{"formula": "monoclinic HfO2", "sg": "P21/c", "case": "W on Hf's site next to a vacancy of O, charge -1, spin 3/2, on the O site with 3 Hf at a mean 2.08 Å, about C1 symmetry, nucleus: Hf with 6 O at 2.04 to 2.25 Å, 2.95 Å from the atom with the most spin", "xc": "PBEsol on HSE06 geometries", "local spin population from Voronoi analysis [electrons]": 0.079}
{"formula": "β-silicon carbide", "case": "point defect Fe(Si), 3C polytype, charge 0, spin 2, about C3v symmetry, nucleus: Si with 4 C at 1.86 to 1.89 Å, 3.09 Å from the atom with the most spin, mean of 6 alike", "xc": "HSE06", "remark": "may be spin-contaminated", "local spin population from Voronoi analysis [electrons]": 0.021, "spin-up minus spin-down s occupation in the atom's PAW sphere [electrons]": 0.003, "local p-channel spin population (PAW-sphere projection) [electrons]": 0.005, "integrated d spin density inside the atomic PAW sphere [electrons]": 0.006}